Relaxed structures from a DFT study of interstitial S at the 1/2⟨110⟩ edge dislocation in Pd (Fm-3m)

They can include metastable forms and reference structures, such as a clean host or a free molecule. Learned potentials proposed many of the starting structures, and made any amorphous part.

The defect in the dipole's cell (Pd744S), relaxed in PBEsol with the first 510 atoms held:
745
Lattice="42.7653 0 0 0.0709 26.8455 2.3746 0 0 9.4982" pbc="T T T"
Pd 19.952 1.072 0.744
Pd 17.099 1.223 0.717
Pd 42.672 1.163 0.729
Pd 2.759 1.301 0.702
Pd 5.615 1.403 0.681
Pd 8.49 1.445 0.675
Pd 11.375 1.429 0.677
Pd 14.242 1.353 0.69
Pd 28.56 7.422 0.691
Pd 31.296 7.415 0.692
Pd 34.032 7.45 0.688
Pd 25.825 7.469 0.686
Pd 36.768 7.527 0.678
Pd 23.094 7.56 0.677
Pd 17.703 7.836 0.699
Pd 2.09 7.926 0.721
Pd 39.826 1.018 0.753
Pd 15.075 7.994 0.783
Pd 4.701 8.055 0.832
Pd 12.482 8.064 0.921
Pd 9.889 8.043 1.013
Pd 7.291 8.064 0.969
Pd 1.243 3.424 1.444
Pd 15.761 3.484 1.424
Pd 4.111 3.552 1.403
Pd 7.01 3.616 1.367
Pd 9.948 3.619 1.358
Pd 12.875 3.589 1.381
Pd 38.33 3.146 1.502
Pd 21.464 3.19 1.493
Pd 18.623 3.336 1.463
Pd 41.16 3.28 1.475
Pd 27.237 9.691 1.487
Pd 29.941 9.666 1.484
Pd 32.646 9.678 1.485
Pd 35.349 9.732 1.488
Pd 24.538 9.759 1.493
Pd 38.043 9.832 1.492
Pd 21.853 9.876 1.502
Pd 19.187 10.027 1.525
Pd 40.721 9.968 1.505
Pd 0.616 10.122 1.538
Pd 16.535 10.191 1.566
Pd 3.267 10.27 1.586
Pd 5.924 10.349 1.65
Pd 13.882 10.313 1.624
Pd 40.577 16.795 1.613
Pd 0.483 16.94 1.633
Pd 19.348 16.853 1.617
Pd 16.674 16.993 1.633
Pd 3.171 17.056 1.639
Pd 5.872 17.128 1.643
Pd 11.281 17.143 1.644
Pd 13.982 17.092 1.639
Pd 8.577 17.154 1.645
Pd 11.226 10.348 1.686
Pd 8.577 10.352 1.699
Pd 8.475 5.786 1.98
Pd 11.438 5.781 2
Pd 14.426 5.729 2.107
Pd 5.493 5.775 2.059
Pd 39.642 5.413 2.242
Pd 20.17 5.457 2.229
Pd 42.453 5.544 2.21
Pd 17.334 5.599 2.187
Pd 2.546 5.68 2.16
Pd 25.754 5.236 2.28
Pd 28.529 5.183 2.29
Pd 31.3 5.176 2.292
Pd 34.073 5.216 2.284
Pd 22.97 5.331 2.259
Pd 36.852 5.298 2.267
Pd 36.66 12.037 2.307
Pd 23.247 12.076 2.317
Pd 20.579 12.222 2.337
Pd 39.332 12.167 2.324
Pd 41.996 12.32 2.348
Pd 4.317 26.004 2.342
Pd 12.827 26.043 2.337
Pd 7.152 26.075 2.332
Pd 9.99 26.089 2.332
Pd 17.918 12.384 2.362
Pd 1.894 12.47 2.375
Pd 15.253 12.525 2.39
Pd 4.564 12.58 2.404
Pd 7.238 12.622 2.434
Pd 9.909 12.623 2.443
Pd 12.581 12.602 2.422
Pd 4.473 19.346 2.444
Pd 15.414 19.299 2.449
Pd 7.209 19.397 2.438
Pd 9.945 19.406 2.438
Pd 12.681 19.374 2.441
Pd 41.402 25.748 2.385
Pd 18.509 25.806 2.376
Pd 1.48 25.888 2.362
Pd 15.665 25.943 2.352
Pd 41.786 19.131 2.461
Pd 18.136 19.185 2.457
Pd 1.74 19.254 2.455
Pd 9.933 1.444 3.05
Pd 21.734 7.62 3.048
Pd 38.132 7.58 3.047
Pd 40.849 7.706 3.042
Pd 38.405 0.949 3.139
Pd 21.376 0.997 3.132
Pd 18.526 1.148 3.105
Pd 41.248 1.09 3.115
Pd 1.333 1.235 3.09
Pd 15.671 1.293 3.078
Pd 4.186 1.359 3.065
Pd 7.05 1.432 3.051
Pd 12.811 1.399 3.056
Pd 27.192 7.44 3.064
Pd 29.928 7.414 3.066
Pd 32.664 7.428 3.065
Pd 24.458 7.51 3.056
Pd 35.4 7.484 3.058
Pd 0.767 7.849 3.065
Pd 19.036 7.759 3.056
Pd 16.382 7.917 3.107
Pd 3.401 8 3.143
Pd 13.777 8.047 3.224
Pd 40.634 14.519 3.158
Pd 19.286 14.579 3.166
Pd 0.533 14.671 3.181
Pd 16.62 14.729 3.186
Pd 3.207 14.797 3.197
Pd 13.942 14.833 3.203
Pd 5.89 14.87 3.212
Pd 8.575 14.893 3.223
Pd 11.259 14.882 3.219
Pd 3.027 21.535 3.233
Pd 16.91 21.475 3.249
Pd 5.805 21.612 3.218
Pd 8.577 21.646 3.212
Pd 11.348 21.633 3.215
Pd 14.124 21.575 3.226
Pd 5.997 8.076 3.279
Pd 0.238 21.423 3.258
Pd 8.589 8.047 3.383
Pd 11.187 8.053 3.356
Pd 8.476 3.621 3.733
Pd 11.417 3.611 3.74
Pd 17.194 3.412 3.819
Pd 42.581 3.352 3.835
Pd 2.674 3.493 3.799
Pd 14.322 3.546 3.776
Pd 5.555 3.595 3.758
Pd 22.878 3.124 3.88
Pd 36.921 3.086 3.888
Pd 39.743 3.211 3.863
Pd 20.046 3.261 3.853
Pd 25.887 9.719 3.865
Pd 28.589 9.673 3.86
Pd 31.293 9.667 3.858
Pd 33.998 9.699 3.861
Pd 23.193 9.812 3.871
Pd 36.698 9.776 3.864
Pd 20.518 9.949 3.886
Pd 39.384 9.897 3.871
Pd 42.053 10.044 3.894
Pd 17.86 10.109 3.918
Pd 1.941 10.2 3.935
Pd 4.595 10.321 3.991
Pd 12.553 10.34 4.032
Pd 15.209 10.262 3.968
Pd 18.014 16.927 4.001
Pd 41.91 16.87 4
Pd 1.825 17.003 4.012
Pd 15.33 17.049 4.011
Pd 4.52 17.098 4.015
Pd 7.224 17.146 4.019
Pd 12.632 17.124 4.016
Pd 9.929 17.153 4.02
Pd 18.42 23.614 4.015
Pd 41.49 23.557 4.024
Pd 1.553 23.69 3.998
Pd 15.594 23.741 3.99
Pd 4.367 23.796 3.978
Pd 12.782 23.831 3.973
Pd 7.174 23.86 3.968
Pd 9.977 23.872 3.967
Pd 9.901 10.349 4.076
Pd 7.252 10.355 4.055
Pd 6.989 5.788 4.382
Pd 9.954 5.783 4.352
Pd 12.933 5.767 4.423
Pd 4.006 5.738 4.491
Pd 15.892 5.67 4.529
Pd 24.363 5.279 4.645
Pd 21.572 5.391 4.62
Pd 38.245 5.352 4.63
Pd 18.758 5.527 4.585
Pd 41.043 5.477 4.601
Pd 1.108 5.613 4.563
Pd 27.142 5.204 4.661
Pd 29.914 5.174 4.666
Pd 32.686 5.19 4.664
Pd 35.461 5.252 4.652
Pd 21.912 12.145 4.7
Pd 37.998 12.097 4.69
Pd 40.665 12.242 4.71
Pd 19.249 12.303 4.723
Pd 0.562 12.397 4.736
Pd 42.824 25.82 4.747
Pd 17.086 25.878 4.738
Pd 2.899 25.951 4.726
Pd 5.735 26.046 4.71
Pd 14.246 25.999 4.718
Pd 8.571 26.089 4.706
Pd 11.409 26.073 4.708
Pd 3.228 12.533 4.763
Pd 16.587 12.46 4.75
Pd 5.901 12.609 4.794
Pd 8.574 12.625 4.817
Pd 11.244 12.617 4.81
Pd 13.917 12.572 4.78
Pd 0.378 19.195 4.834
Pd 16.778 19.246 4.829
Pd 3.105 19.305 4.824
Pd 14.048 19.342 4.819
Pd 5.841 19.377 4.815
Pd 8.577 19.406 4.812
Pd 11.313 19.395 4.813
Pd 19.934 25.73 4.764
Pd 39.978 25.675 4.771
Pd 5.615 1.403 5.43
Pd 8.49 1.445 5.424
Pd 11.375 1.429 5.426
Pd 14.242 1.353 5.44
Pd 28.56 7.422 5.44
Pd 31.296 7.415 5.441
Pd 34.032 7.45 5.437
Pd 25.825 7.469 5.435
Pd 36.768 7.527 5.427
Pd 23.094 7.56 5.426
Pd 39.493 7.641 5.417
Pd 20.381 7.686 5.423
Pd 17.703 7.836 5.448
Pd 42.196 7.776 5.423
Pd 39.826 1.018 5.502
Pd 19.952 1.072 5.493
Pd 17.099 1.223 5.466
Pd 42.672 1.163 5.478
Pd 2.759 1.301 5.452
Pd 2.09 7.926 5.47
Pd 15.075 7.994 5.532
Pd 39.303 14.441 5.519
Pd 20.617 14.498 5.528
Pd 41.965 14.597 5.545
Pd 4.701 8.055 5.581
Pd 1.869 14.739 5.564
Pd 17.954 14.658 5.551
Pd 4.548 14.841 5.579
Pd 15.282 14.788 5.569
Pd 7.233 14.886 5.593
Pd 9.917 14.891 5.597
Pd 12.601 14.864 5.586
Pd 18.308 21.413 5.638
Pd 41.603 21.359 5.647
Pd 1.634 21.482 5.619
Pd 15.515 21.529 5.611
Pd 4.417 21.579 5.599
Pd 7.191 21.635 5.588
Pd 9.963 21.645 5.587
Pd 12.735 21.609 5.594
Pd 7.291 8.064 5.718
Pd 12.482 8.064 5.67
Pd 9.889 8.043 5.763
Pd 7.01 3.616 6.116
Pd 9.948 3.619 6.107
Pd 12.875 3.589 6.13
Pd 21.464 3.19 6.242
Pd 18.623 3.336 6.212
Pd 41.16 3.28 6.225
Pd 1.243 3.424 6.193
Pd 15.761 3.484 6.173
Pd 4.111 3.552 6.153
Pd 27.237 9.691 6.236
Pd 29.941 9.666 6.233
Pd 32.646 9.678 6.234
Pd 35.349 9.732 6.237
Pd 24.538 9.759 6.242
Pd 38.043 9.832 6.241
Pd 38.33 3.146 6.251
Pd 21.853 9.876 6.251
Pd 19.187 10.027 6.274
Pd 40.721 9.968 6.254
Pd 0.616 10.122 6.287
Pd 16.535 10.191 6.316
Pd 3.267 10.27 6.336
Pd 5.771 23.834 6.346
Pd 8.575 23.873 6.341
Pd 11.379 23.858 6.343
Pd 5.924 10.349 6.399
Pd 11.226 10.348 6.435
Pd 13.882 10.313 6.373
Pd 8.577 10.352 6.448
Pd 40.577 16.795 6.362
Pd 0.483 16.94 6.382
Pd 19.348 16.853 6.366
Pd 16.674 16.993 6.382
Pd 3.171 17.056 6.388
Pd 5.872 17.128 6.392
Pd 11.281 17.143 6.393
Pd 13.982 17.092 6.388
Pd 8.577 17.154 6.395
Pd 0.141 23.626 6.385
Pd 2.961 23.748 6.362
Pd 17.005 23.681 6.376
Pd 14.187 23.792 6.355
Pd 8.475 5.786 6.729
Pd 11.438 5.781 6.749
Pd 5.493 5.775 6.808
Pd 17.334 5.599 6.937
Pd 2.546 5.68 6.909
Pd 14.426 5.729 6.856
Pd 25.754 5.236 7.029
Pd 28.529 5.183 7.039
Pd 31.3 5.176 7.041
Pd 34.073 5.216 7.034
Pd 22.97 5.331 7.008
Pd 36.852 5.298 7.016
Pd 39.642 5.413 6.991
Pd 20.17 5.457 6.978
Pd 42.453 5.544 6.959
Pd 36.66 12.037 7.057
Pd 23.247 12.076 7.066
Pd 20.579 12.222 7.086
Pd 39.332 12.167 7.073
Pd 41.996 12.32 7.097
Pd 17.918 12.384 7.111
Pd 1.894 12.47 7.124
Pd 15.253 12.525 7.139
Pd 41.402 25.748 7.134
Pd 18.509 25.806 7.125
Pd 1.48 25.888 7.111
Pd 15.665 25.943 7.102
Pd 4.317 26.004 7.091
Pd 12.827 26.043 7.086
Pd 7.152 26.075 7.082
Pd 9.99 26.089 7.081
Pd 4.564 12.58 7.153
Pd 7.238 12.622 7.183
Pd 9.909 12.623 7.192
Pd 12.581 12.602 7.171
Pd 41.786 19.131 7.21
Pd 18.136 19.185 7.206
Pd 1.74 19.254 7.204
Pd 4.473 19.346 7.193
Pd 15.414 19.299 7.198
Pd 7.209 19.397 7.187
Pd 9.945 19.406 7.187
Pd 12.681 19.374 7.19
Pd 1.333 1.235 7.839
Pd 15.671 1.293 7.827
Pd 4.186 1.359 7.814
Pd 7.05 1.432 7.799
Pd 9.933 1.444 7.799
Pd 12.811 1.399 7.805
Pd 27.192 7.44 7.813
Pd 29.928 7.414 7.815
Pd 32.664 7.428 7.814
Pd 24.458 7.51 7.805
Pd 35.4 7.484 7.807
Pd 21.734 7.62 7.797
Pd 38.132 7.58 7.796
Pd 40.849 7.706 7.791
Pd 0.767 7.849 7.814
Pd 19.036 7.759 7.804
Pd 38.405 0.949 7.887
Pd 21.376 0.997 7.88
Pd 18.526 1.148 7.854
Pd 41.248 1.09 7.864
Pd 16.382 7.917 7.856
Pd 3.401 8 7.892
Pd 40.634 14.519 7.907
Pd 19.286 14.579 7.915
Pd 0.533 14.671 7.93
Pd 16.62 14.729 7.935
Pd 3.207 14.797 7.946
Pd 13.777 8.047 7.973
Pd 5.997 8.076 8.028
Pd 13.942 14.833 7.953
Pd 5.89 14.87 7.961
Pd 8.575 14.893 7.972
Pd 11.259 14.883 7.968
Pd 0.238 21.423 8.007
Pd 3.027 21.535 7.982
Pd 16.91 21.475 7.998
Pd 5.805 21.612 7.967
Pd 8.577 21.646 7.961
Pd 11.348 21.633 7.964
Pd 14.124 21.575 7.975
Pd 8.589 8.047 8.132
Pd 11.187 8.053 8.105
Pd 2.674 3.493 8.548
Pd 14.322 3.546 8.525
Pd 5.555 3.595 8.507
Pd 8.476 3.621 8.482
Pd 11.417 3.611 8.489
Pd 22.878 3.124 8.629
Pd 36.921 3.086 8.637
Pd 39.743 3.211 8.612
Pd 20.046 3.261 8.602
Pd 17.194 3.412 8.568
Pd 42.581 3.352 8.584
Pd 25.887 9.719 8.614
Pd 28.589 9.673 8.609
Pd 31.293 9.667 8.607
Pd 33.998 9.699 8.61
Pd 23.193 9.812 8.62
Pd 36.698 9.776 8.613
Pd 20.518 9.949 8.635
Pd 39.384 9.897 8.62
Pd 42.053 10.044 8.642
Pd 17.86 10.109 8.667
Pd 1.941 10.2 8.684
Pd 4.595 10.321 8.74
Pd 15.209 10.262 8.717
Pd 18.014 16.927 8.75
Pd 41.91 16.87 8.749
Pd 1.553 23.69 8.748
Pd 15.594 23.741 8.739
Pd 4.367 23.796 8.727
Pd 12.782 23.831 8.722
Pd 7.174 23.86 8.717
Pd 9.977 23.872 8.716
Pd 9.901 10.349 8.825
Pd 12.553 10.34 8.781
Pd 7.252 10.355 8.804
Pd 1.825 17.003 8.761
Pd 15.33 17.049 8.76
Pd 4.52 17.098 8.764
Pd 7.224 17.146 8.768
Pd 12.632 17.124 8.765
Pd 9.929 17.153 8.769
Pd 18.42 23.614 8.764
Pd 41.49 23.557 8.773
Pd 6.989 5.788 9.131
Pd 9.954 5.783 9.101
Pd 4.006 5.738 9.24
Pd 12.933 5.767 9.172
Pd 18.758 5.527 9.334
Pd 1.108 5.613 9.312
Pd 15.892 5.67 9.278
Pd 27.142 5.204 9.41
Pd 29.914 5.174 9.415
Pd 32.686 5.19 9.413
Pd 24.363 5.279 9.394
Pd 35.461 5.252 9.401
Pd 21.572 5.391 9.368
Pd 38.245 5.352 9.379
Pd 41.043 5.477 9.35
Pd 21.912 12.145 9.449
Pd 37.998 12.097 9.438
Pd 40.665 12.242 9.459
Pd 19.249 12.303 9.472
Pd 0.562 12.397 9.485
Pd 3.228 12.533 9.512
Pd 16.587 12.46 9.499
Pd 5.901 12.609 9.543
Pd 13.917 12.572 9.529
Pd 19.934 25.73 9.513
Pd 39.978 25.675 9.52
Pd 42.824 25.82 9.496
Pd 17.086 25.878 9.487
Pd 2.899 25.951 9.474
Pd 5.735 26.046 9.459
Pd 14.246 25.999 9.467
Pd 8.571 26.089 9.455
Pd 11.409 26.073 9.457
Pd 8.574 12.625 9.566
Pd 11.244 12.617 9.559
Pd 0.378 19.195 9.583
Pd 16.778 19.246 9.578
Pd 3.105 19.305 9.573
Pd 14.048 19.342 9.568
Pd 5.841 19.377 9.564
Pd 8.577 19.406 9.561
Pd 11.313 19.395 9.562
Pd 39.493 7.641 10.166
Pd 20.381 7.686 10.172
Pd 42.196 7.776 10.172
Pd 39.303 14.441 10.268
Pd 20.617 14.498 10.277
Pd 41.965 14.597 10.294
Pd 1.869 14.739 10.313
Pd 17.954 14.658 10.3
Pd 4.548 14.841 10.328
Pd 15.282 14.788 10.318
Pd 7.233 14.886 10.342
Pd 9.917 14.891 10.346
Pd 12.601 14.864 10.335
Pd 4.417 21.579 10.348
Pd 7.191 21.635 10.337
Pd 9.963 21.645 10.336
Pd 12.735 21.609 10.343
Pd 18.308 21.413 10.386
Pd 41.603 21.359 10.396
Pd 1.634 21.482 10.368
Pd 15.515 21.529 10.36
Pd 0.141 23.626 11.134
Pd 2.961 23.748 11.111
Pd 17.005 23.681 11.125
Pd 5.771 23.834 11.095
Pd 14.187 23.792 11.104
Pd 8.575 23.873 11.09
Pd 11.379 23.858 11.092
Pd 28.484 0.725 0.778
Pd 31.309 0.717 0.779
Pd 25.647 0.814 0.772
Pd 34.144 0.789 0.776
Pd 22.8 0.935 0.765
Pd 36.986 0.894 0.772
Pd 29.904 2.938 1.532
Pd 27.107 2.978 1.525
Pd 32.701 2.963 1.528
Pd 35.511 3.039 1.518
Pd 24.293 3.069 1.512
Pd 27.308 16.449 1.506
Pd 32.613 16.434 1.5
Pd 24.654 16.547 1.544
Pd 29.961 16.461 1.466
Pd 35.269 16.511 1.537
Pd 37.919 16.644 1.581
Pd 22.006 16.695 1.587
Pd 28.662 18.752 2.217
Pd 31.269 18.75 2.21
Pd 28.607 11.926 2.294
Pd 31.294 11.92 2.292
Pd 25.922 11.973 2.304
Pd 33.982 11.952 2.298
Pd 33.846 18.727 2.308
Pd 26.085 18.753 2.32
Pd 23.477 18.895 2.402
Pd 36.452 18.85 2.394
Pd 20.823 19.038 2.443
Pd 39.102 18.984 2.442
Pd 29.96 25.334 2.416
Pd 27.073 25.411 2.411
Pd 32.85 25.394 2.414
Pd 24.206 25.531 2.414
Pd 35.714 25.495 2.42
Pd 38.563 25.615 2.41
Pd 21.352 25.665 2.403
Pd 27.068 0.76 3.149
Pd 35.562 0.839 3.147
Pd 24.226 0.872 3.142
Pd 27.28 14.197 3.098
Pd 29.956 14.176 3.082
Pd 32.633 14.182 3.094
Pd 35.307 14.249 3.11
Pd 24.608 14.282 3.117
Pd 21.947 14.419 3.141
Pd 37.972 14.37 3.133
Pd 29.896 0.705 3.153
Pd 32.724 0.744 3.152
Pd 25.303 21.083 3.285
Pd 34.604 21.053 3.292
Pd 22.472 21.21 3.283
Pd 37.438 21.163 3.289
Pd 19.687 21.344 3.27
Pd 40.225 21.289 3.278
Pd 28.443 21.021 3.602
Pd 31.461 21.014 3.609
Pd 31.285 16.436 3.847
Pd 28.507 2.947 3.904
Pd 31.301 2.94 3.906
Pd 25.702 3.019 3.892
Pd 34.104 2.997 3.896
Pd 28.635 16.443 3.851
Pd 25.976 16.487 3.899
Pd 33.945 16.462 3.892
Pd 23.331 16.621 3.942
Pd 36.593 16.577 3.935
Pd 39.246 16.716 3.973
Pd 20.679 16.771 3.978
Pd 21.243 23.477 4.042
Pd 26.954 23.213 4.056
Pd 29.956 23.163 4.117
Pd 32.96 23.195 4.06
Pd 24.086 23.34 4.058
Pd 35.826 23.303 4.065
Pd 38.668 23.425 4.05
Pd 29.965 18.763 4.544
Pd 27.384 18.714 4.632
Pd 32.546 18.7 4.62
Pd 27.261 11.938 4.671
Pd 29.95 11.911 4.664
Pd 32.64 11.924 4.667
Pd 24.581 12.018 4.684
Pd 35.325 11.988 4.676
Pd 24.79 18.829 4.739
Pd 35.138 18.794 4.729
Pd 37.772 18.915 4.796
Pd 22.153 18.965 4.8
Pd 19.481 19.11 4.826
Pd 40.442 19.054 4.828
Pd 31.41 25.348 4.786
Pd 28.512 25.356 4.785
Pd 34.281 25.435 4.795
Pd 25.641 25.462 4.79
Pd 22.783 25.594 4.783
Pd 37.135 25.55 4.789
Pd 28.488 0.715 5.526
Pd 31.305 0.707 5.527
Pd 25.648 0.817 5.52
Pd 34.142 0.792 5.524
Pd 22.801 0.937 5.513
Pd 36.985 0.897 5.519
Pd 25.939 14.225 5.481
Pd 28.616 14.165 5.456
Pd 31.297 14.158 5.454
Pd 33.975 14.202 5.475
Pd 23.275 14.347 5.504
Pd 36.642 14.306 5.496
Pd 26.619 21.024 5.624
Pd 33.288 21.006 5.63
Pd 23.845 21.147 5.658
Pd 36.064 21.107 5.664
Pd 38.838 21.225 5.659
Pd 21.073 21.277 5.652
Pd 29.954 20.991 6.042
Pd 27.296 16.428 6.247
Pd 29.96 16.398 6.203
Pd 32.625 16.413 6.241
Pd 29.904 2.935 6.28
Pd 27.109 2.978 6.272
Pd 32.698 2.963 6.275
Pd 35.509 3.041 6.267
Pd 24.294 3.071 6.261
Pd 35.272 16.519 6.287
Pd 24.65 16.552 6.295
Pd 37.92 16.646 6.33
Pd 22.005 16.696 6.337
Pd 28.385 23.161 6.42
Pd 31.528 23.153 6.423
Pd 22.655 23.414 6.428
Pd 37.257 23.368 6.436
Pd 19.827 23.549 6.405
Pd 40.084 23.494 6.413
Pd 25.506 23.281 6.453
Pd 34.407 23.253 6.46
Pd 28.674 18.644 6.937
Pd 31.255 18.639 6.93
Pd 28.606 11.916 7.041
Pd 31.295 11.91 7.039
Pd 33.983 11.947 7.047
Pd 25.92 11.968 7.052
Pd 33.838 18.74 7.06
Pd 26.09 18.763 7.071
Pd 36.451 18.857 7.143
Pd 23.476 18.9 7.151
Pd 20.823 19.039 7.193
Pd 39.102 18.985 7.192
Pd 29.961 25.311 7.15
Pd 27.075 25.404 7.17
Pd 32.847 25.387 7.173
Pd 24.208 25.534 7.163
Pd 35.713 25.499 7.169
Pd 38.562 25.616 7.157
Pd 21.354 25.666 7.15
Pd 27.278 14.181 7.845
Pd 29.956 14.153 7.828
Pd 32.635 14.166 7.84
Pd 29.896 0.705 7.904
Pd 27.067 0.769 7.897
Pd 32.725 0.752 7.9
Pd 35.566 0.844 7.898
Pd 24.222 0.877 7.893
Pd 35.308 14.249 7.859
Pd 24.608 14.281 7.866
Pd 21.946 14.42 7.891
Pd 37.972 14.371 7.882
Pd 27.835 20.937 7.982
Pd 32.075 20.928 7.987
Pd 22.448 21.213 8.041
Pd 37.463 21.166 8.047
Pd 19.681 21.344 8.021
Pd 40.231 21.289 8.029
Pd 25.202 21.087 8.064
Pd 34.708 21.056 8.072
S 29.954 20.898 8.548
Pd 25.702 3.021 8.642
Pd 34.104 2.998 8.647
Pd 28.633 16.407 8.6
Pd 31.288 16.4 8.596
Pd 25.976 16.479 8.645
Pd 33.946 16.454 8.637
Pd 31.3 2.943 8.654
Pd 28.508 2.95 8.653
Pd 23.329 16.621 8.69
Pd 36.595 16.577 8.683
Pd 39.247 16.717 8.723
Pd 20.679 16.773 8.728
Pd 29.955 23.124 8.81
Pd 35.851 23.322 8.824
Pd 24.062 23.359 8.817
Pd 38.676 23.43 8.801
Pd 21.235 23.481 8.794
Pd 26.93 23.244 8.859
Pd 32.984 23.227 8.865
Pd 29.966 18.719 9.305
Pd 27.264 11.94 9.423
Pd 29.95 11.914 9.416
Pd 32.637 11.926 9.419
Pd 24.583 12.018 9.434
Pd 35.323 11.988 9.426
Pd 27.373 18.68 9.406
Pd 32.559 18.665 9.396
Pd 24.786 18.824 9.493
Pd 35.145 18.786 9.483
Pd 37.771 18.919 9.548
Pd 28.526 25.35 9.539
Pd 31.396 25.342 9.54
Pd 25.631 25.481 9.544
Pd 34.291 25.455 9.549
Pd 22.775 25.602 9.535
Pd 37.144 25.559 9.542
Pd 22.156 18.97 9.553
Pd 19.483 19.111 9.576
Pd 40.441 19.055 9.578
Pd 25.945 14.228 10.232
Pd 28.621 14.181 10.215
Pd 31.291 14.174 10.212
Pd 33.969 14.205 10.226
Pd 36.64 14.305 10.245
Pd 23.278 14.347 10.252
Pd 36.011 21.112 10.44
Pd 23.897 21.152 10.433
Pd 38.829 21.227 10.414
Pd 21.082 21.279 10.407
Pd 26.86 21.034 10.554
Pd 33.036 21.016 10.567
Pd 29.955 21.031 10.808
Pd 28.427 23.18 11.241
Pd 31.485 23.174 11.244
Pd 25.514 23.28 11.188
Pd 34.399 23.251 11.194
Pd 22.655 23.413 11.179
Pd 37.256 23.367 11.186
Pd 19.825 23.548 11.156
Pd 40.085 23.494 11.164
